Calculated properties

| formula | space group | system | theory | remark | result |
|---|---|---|---|---|---|
| 4H-carborundum | - | B_C-V_C complex, on two quasi-cubic C lattice sites, total spin moment 1 μB in the 0 charge state and 0 μB in the -1 charge state | HISS | such barriers missed their lab check, and real ones can be far lower | classical capture barrier from the configuration-coordinate curves (electron capture at charge 0) 0.14 eV; Marcus capture barrier (electron capture at charge 0) 0.10 eV; Marcus capture barrier (hole capture at charge -1) 0.78 eV |
| amorphous Ga-Zn-O with Ga:Zn = 2:1 | - | O atom (bonded to 3 Ga; 3.00 Å from the defect) at interstitial H (charge +1; as a hydroxyl; nearest metals Ga at 2.4 Å, Zn at 2.5 Å, Zn at 2.6 Å, Ga at 2.7 Å and Ga at 3.0 Å) | DFT-r2SCAN | not checked against measurements; a learned potential made the glass; includes a lasting rearrangement of the glass; without the cell's charged background, about 0.2 eV higher per unit of positive charge; with the core hole its sign may differ | initial-state O 1s binding-energy shift (relative to its element's mean in the defect-free film) 0.06 eV; initial-state O 1s binding-energy shift (relative to the same atom without the defect) -0.01 eV |
| S substituting for O near the interface of amorphous HfO2 on single-layer WS2 | - | at a depth of 3.0 Å in amorphous HfO2 from interface 1, 3-fold coordinated by Hf | TASK | one site in one model; one charge is only metastable; includes a wider rearrangement of the stack; not converged with the cell's size; the same calculation in HSE06 missed its lab check | transition level above valence band of monolayer WS2 (+3/+2) -0.03 eV; transition level above valence band of monolayer WS2 (+2/+1) 1.80 eV |
| amorphous In-Zn-O with In:Zn = 1:2 | - | Zn atom (bonded to 4 O at 1.96 to 2.05 Å), defect-free, melt-quenched sample 5 | r²SCAN with semicore states | such values missed their lab check; a learned potential made the glass | quadrupole coupling C_Q of ⁶⁷Zn -18.4 MHz |
| clean Ni(111) single-crystal surface | - | ordered monolayer of the phosphonic acid C12H11O3P (R-PO(OH)2 → RPO3H* + ½ H2, R = biphenyl-4-yl), 2-molecule cell, 4.81 molecules/nm² | rev-vdW-DF2 | this kind of calculation missed its lab check; such changes were mostly too negative | change in work function on coating -1.62 eV |
| bare GaN(10-10) | - | band of the antisymmetric Si-C stretch of CH3 bonded to Si (mixed with the rock of CH3 bonded to Si; the lower in wavenumber of 2 such; one mode per cell) at the reacting site after the step SiMe3(NMe2) → SiMe3* + NMe2*, 1.0 nm² cell | rev-vdW-DF2 | not checked against measurements; the product may have lower forms | infrared intensity (per cell, field normal to the surface) 0.1 km/mol |
| reconstruction of the F-bearing fluorinated (-111) facet of m-HfO2, after HF adsorption (0.8 molecules nm⁻²) | - | reaction HF(g) → HF(surface, split or whole), periodic surface cell, 1.31 nm² in area | rev-vdW-DF2//r²SCAN+rVV10 | not checked against measurements; a rebuilt layer, which a real surface needn't reach | mean reaction energy (from zero up to this coverage) -0.94 eV |
| rhombohedral perovskite lanthanum aluminum oxide | - | Mg_Al-Si_Al complex, charge state 0 | DFT-r2SCAN | such values missed their lab check | initial-state O 1s binding-energy shift from the perfect crystal (one atom 0.2 Å from the defect's centre) 0.13 eV; initial-state O 1s binding-energy shift from the perfect crystal (one atom 2.5 Å from the defect's centre) 0.36 eV; initial-state O 1s binding-energy shift from the perfect crystal (one atom 2.6 Å from the defect's centre) 0.36 eV; initial-state O 1s binding-energy shift from the perfect crystal (mean over 2 atoms 2.7 Å from the defect's centre, the lower in value of 2 sorts there) -0.36 eV; initial-state O 1s binding-energy shift from the perfect crystal (mean over 2 atoms 2.7 Å from the defect's centre, the higher in value of 2 sorts there) 0.35 eV; initial-state O 1s binding-energy shift from the perfect crystal (mean over 2 atoms 2.8 Å from the defect's centre) -0.35 eV |
| HfZrO4 | Pc | W on Hf's site, polar orthorhombic phase, Hf and Zr in alternate (001) planes, charge -2, spin 1, about C1 symmetry, nucleus: O with 1 Hf at 2.03 Å, 2 Zr at 2.08 to 2.81 Å and 1 W at 2.10 Å, 2.1 Å from the atom with the most spin | r²SCAN on HSE06 geometries | this charge is never the stable one | quadrupole coupling eQVzz/h of ¹⁷O -2.41 MHz; net spin on the atom (in its Voronoi cell) 0.073 electrons |
| one Cd atom on substrate-free monolayer 1H-TaS2 with an isolated O_S point defect in the top S sublayer | - | at the energy maximum along the penetration reaction coordinate | rev-vdW-DF2 | - | height above the sheet's mid-plane 2.17 Å; Bader charge of Cd 0.93 e; Hirshfeld moment of Cd 0.00 μB; net spin moment 0.0 μB; shortest Cd-O distance 2.09 Å; shortest Cd-S distance 2.53 Å |
| Langmuir–Hinshelwood step Al(CH3CH(CH2)CH3)2* + RuF5* → Al(CH3CH(CH2)CH3)2F* + RuF4* on the Al-terminated RuAl(100) slab | - | - | r²SCAN+rVV10//rev-vdW-DF2 | the same calculation in rev-vdW-DF2 missed its lab check; a lower minimum lies just before the saddle; only an estimate, as no saddle converged | activation barrier from the separately adsorbed reactants 0.24 eV |
| PtSe2 monolayer capped by PtSSe (S-Pt-Se from the bottom), with the cap layer shifted 5/12 of the long in-plane cell diagonal from AbC CaB stacking | - | site labels read bottom to top with capitals for anions, layers strained to one common lattice, AbC AbC stacking at 1/3 | r²SCAN+rVV10 | not checked against measurements | energy relative to AbC AbC stacking 23.96 meV per unit cell; interlayer spacing between the facing atomic planes 2.899 Å; electrostatic potential step (vacuum above minus below) 509.1 mV |
| NH2/NH-terminated β-Si3N4(0001) (6.0 and 6.0 nm⁻², respectively) | - | reaction N-H* + N-Zr(NMe2)3* → (N)2Zr(NMe2)2* + HNMe2 (later ligand exchange; following N-H* + Zr(NMe2)4 → N-Zr(NMe2)3* + HNMe2; the grafted Zr is bonded to one NH and one NH2 of the surface), simulation box cross-sectional area: 1.50 nm2 | r²SCAN+rVV10 | this method missed its lab check on barriers; may be largely strain | activation barrier 0.65 eV; reverse barrier (from the adsorbed products) 0.66 eV; overall barrier (largest rise from any state to a later one, desorption included) 0.74 eV |
| reaction HCOOH* → HCO* + OH* on Ru(0001) precovered with 0.6 cymene per nm² | - | 1.59 nm² cell, cymene: p-cymene | rev-vdW-DF2 | not checked against measurements; an adsorbed state may be short-lived | reaction energy (each species adsorbed separately) -0.46 eV |
| ZrB2 | P6/mmm | Ti migration by the vacancy mechanism, on Zr's site, paired with a vacancy of Zr | DFT-r2SCAN | - | Bader charge of Ti (at the transition state) 1.35 e; magnetic moment of Ti (at the transition state) 0 μB; relaxation volume (at the transition state) -2.2 Å³; shortest Ti-B distance (at the transition state) 2.41 Å; shortest Ti-Zr distance (at the transition state) 2.66 Å |
| ClF3/hydroxylated β-Ga2O3(010) with terminal and bridging OH coverages of 5.8 and 5.8 nm⁻² respectively | - | 0.73 intact molecules per nm² | HSE06-D3//r²SCAN+rVV10 | not checked against measurements; partly dissociated, with a bond stretched by over 18%; at best metastable, as a reacted form is lower in r2SCAN+rVV10 | adsorption energy (negative if bound) -0.92 eV |
| bare monoclinic ZrO2(-111) | - | S atom (in CH3S; bonded to C, and to 2 Zr of the surface; accepting an H bond from O) of reacted MeSH (split into CH3S (on Zr) and H (on O)), coverage 0.75 per nm² | PBEsol ΔSCF on r²SCAN+rVV10 geometries | not checked against measurements; other products may be lower | core-level S 2p3/2 binding-energy shift (relative to S bonded to H and C in gaseous MeSH) -2.69 eV |
| reaction of Sn(CH3)3(NH2) with NH3 to form Sn(CH3)2(NH2)2 and CH4 in the gas phase | - | - | transition-state theory with Eckart tunneling on ωB97M-V//ωB97X-D3(BJ) | this method missed its lab check on rates | log10 of the rate constant in cm³ molecule⁻¹ s⁻¹ (100 °C, high-pressure limit) -36.3; log10 of the rate constant in cm³ molecule⁻¹ s⁻¹ (200 °C, high-pressure limit) -31.5; log10 of the rate constant in cm³ molecule⁻¹ s⁻¹ (300 °C, high-pressure limit) -28.3; log10 of the rate constant in cm³ molecule⁻¹ s⁻¹ (400 °C, high-pressure limit) -26.0 |
| reaction Zr(CH3O)(MeCp)2(CH3)* + H* → Zr(CH3O)(MeCp)(CH3)* + MeCpH* on Si-terminated ZrSi2(021) (axes c < a < b) | - | MeCpH: 1-methylcyclopentadiene | rev-vdW-DF2 | this method missed its lab check; the path may rise further; only an estimate, as no saddle converged | activation barrier from the separately adsorbed reactants 2.28 eV |
| gaseous ZnCl2(py) | - | name: dichloro(pyridine)zinc | binary-encounter-Bethe (BEB) theory on Hartree-Fock orbitals with an ωB97M-V threshold | this method missed its lab check | peak total electron-impact ionization cross section 20.2 Å² |
| α-cristobalite SiO2(101) with 4.9 single silanols per nm² | - | band of the symmetric Mo-Cl stretch of Cl bonded to Mo (mixed with the Mo-S stretch of SH bonded to Mo; one mode per cell) at the reacting site after the step O-MoCl4* + H2S → O-MoCl3(SH)* + HCl (earlier: MoCl5 binds at O-H and loses Cl as HCl), 1.6 nm² cell | r²SCAN+rVV10 | the product may have lower forms | mean length of the stretching bonds 2.267 Å; Cartesian force constant between the bond's two atoms (along the bond) 12.9 eV/Å²; share of the named motion in the band 62 % |
| diamond cubic elemental silicon | - | Al_Si-Al_Si complex, spin magnetic moments of 0 and 1 μB in charge states 0 and -1, respectively | DD-r²SCAN | - | transition level above valence band (0/-1) 0.40 eV; transition level below conduction band (0/-1) 0.75 eV |
| substrate-free ZrO2 film 6 cation layers thick, cut parallel to the (-111) plane of the monoclinic P21/c crystal | - | without passivation, 1 Y at Zr sites and 1 H interstitials per 44 Å² cell, dopants in the second cation layer | r²SCAN+rVV10 | not checked against measurements | mean change on doping in the bond vectors of cation layer 1 (counted from the face near the dopants) 0.05 Å; mean change on doping in the bond vectors of cation layer 2 (counted from the face near the dopants) 0.13 Å; mean change on doping in the bond vectors of cation layer 3 (counted from the face near the dopants) 0.08 Å; mean change on doping in the bond vectors of cation layer 4 (counted from the face near the dopants) 0.03 Å; mean change on doping in the bond vectors of cation layer 5 (counted from the face near the dopants) 0.01 Å; mean change on doping in the bond vectors of cation layer 6 (counted from the face near the dopants) 0.01 Å |
| amorphous multicomponent oxide with In, Ga and Zn cations in a mole ratio of 3:2:1 | - | O atom (bonded to 2 In, 1 Ga and 1 Zn; 3.94 Å from the defect) at an O vacancy holding one H (charge -1; as H on metal; the missing O was bonded to 2 In, 1 Ga and 1 Zn; nearest metals Ga at 1.9 Å, Zn at 2.1 Å, In at 2.2 Å, In at 2.4 Å and In at 3.6 Å) | DFT-r2SCAN | such values missed their lab check; a learned potential made the glass; it may ionize in a larger cell; metals trap two of the electrons, and in HSE06 such forms are almost never as stable as charge +1 | quadrupole coupling C_Q of ¹⁷O -4.31 MHz; field-gradient asymmetry η 0.36 |
| indium monoarsenide | F-43m | interstitial lithium at an intrinsic stacking fault on the (111) plane, charge state +1 | r²SCAN (VASP) | - | Bader charge of Li (on the lowest site in the fault) 0.9 e; shortest Li-As distance (on the lowest site in the fault) 2.655 Å; Bader charge of Li (far from the fault) 0.9 e; shortest Li-As distance (far from the fault) 2.630 Å |
| the reaction Si3H8* → SiH3SiH2* + SiH3* on Ni/Si-terminated NiSi(111) precovered with 6.9 Cl per nm² | - | 1.16 nm² cell | harmonic transition-state theory on RPBE//rev-vdW-DF2 | an adsorbed state may be short-lived; the reactant is unbound in this method, so this means little | log10 of the forward rate constant in s⁻¹ (200 °C) -15.8; log10 of the forward rate constant in s⁻¹ (300 °C) -11.1; log10 of the forward rate constant in s⁻¹ (400 °C) -7.7 |
| SiH3Cl* on Si-terminated PtSi(011) (b < a < c) at a preadsorbed F coverage of 5.1 nm⁻² | - | slab area 1.58 × 10⁻¹⁴ cm² per cell | RPBE//rev-vdW-DF2 | the same calculation in rev-vdW-DF2 missed its lab check on clean surfaces | adsorption energy (negative if bound) 0.28 eV; change in adsorption energy from the clean surface (positive if weaker) 0.10 eV |
| indium gallium zinc oxide | P2/m | N_O-V_In complex, Ga and Zn ordered in rows, charge +1, spin 1/2, on the In site with 6 O at a mean 2.19 Å and the O site with 1 Ga and 3 In at a mean 2.15 Å, about C1 symmetry, nucleus: Zn with 4 O at 1.93 to 2.16 Å, 3.84 Å from the atom with the most spin | DFT-HSE06 | - | quadrupole coupling eQVzz/h of ⁶⁷Zn 31.3 MHz; field-gradient asymmetry η 0.35; net spin on the atom (in its Voronoi cell) 0.003 electrons; net p spin on the atom (in its PAW sphere) 0.001 electrons |
| Langmuir–Hinshelwood step cyclo[C(CH2CH2)CHCHCHCH](a) + O(a) → cyclo[C(CH2CH)CHCHCHCH](a) + OH(a) over Ir(100) | - | - | RPBE//rev-vdW-DF2 | not checked against measurements | reaction energy (each species adsorbed separately) -0.49 eV |
| amorphous Ga-Zn oxide (Ga:Zn = 1:1) | - | Zn atom (bonded to 4 O; 3.61 Å from the defect) at interstitial H (charge -1; as a hydroxyl; nearest metals Zn at 2.3 Å, Zn at 2.5 Å, Zn at 2.6 Å, Zn at 2.6 Å and Ga at 2.8 Å) | DFT-r2SCAN | such values missed their lab check; a learned potential made the glass; metals trap two of the electrons | quadrupole coupling C_Q of ⁶⁷Zn 20.3 MHz; field-gradient asymmetry η 0.24 |
| Sb incorporated in place of trivalent Ge (bonded to three Ge) near the interface of the GeO2/Ge(001) stack | - | 1.4 Å deep in Ge, measured from interface 2 | DFT-HSE06 | one site in one model; one charge is only metastable; an unsure charge correction; this method missed its lab check | transition level above valence band of Ge (0/-2) 0.82 eV |
| amorphous multicomponent oxide with In, Ga and Zn cations in a mole ratio of 3:1:1 | - | In atom (bonded to 5 O; 3.98 Å from the defect) at an O vacancy with one H 3.9 Å away (charge -1; as H on metal; the missing O was bonded to 2 In and 1 Zn; the metals nearest to the vacant site are Ga at 1.1 Å, Zn at 1.8 Å, Zn at 2.0 Å, In at 3.3 Å and Zn at 3.4 Å) | DFT-r2SCAN | such values missed their lab check, which had only other elements; a learned potential made the glass; it may ionize in a larger cell; metals trap two of the electrons, and in HSE06 such forms are almost never as stable as charge +1; the sign means little, as η is near 1 | quadrupole coupling C_Q of ¹¹⁵In -218 MHz; field-gradient asymmetry η 0.92 |